1. Al$_{2}$V$_{5}$C$_{3}$ (R$\bar{3}$m): linear response in LDA maximum Stoner factor 0.58